Computed values

Q: What does PBEsol+D3(BJ) give for indium gallium aluminum arsenide (In2GaAlAs4) (Pmm2, #25) (remark: doubtful: the gap is so narrow that the bands may be crossed or inverted)?
A: The calculated bandgap is 0.14 eV.